Hf3Mo2WN6 in R32 was studied in PET-MAD-S 1.6 (machine-learned potential) (remark: doubtful: the cell and its end members may not have kept one structure), where its ΔH_mix relative to HfWN2 (P-6m2) and HfMoN2 (P-6m2) equals -7.660 meV per atom.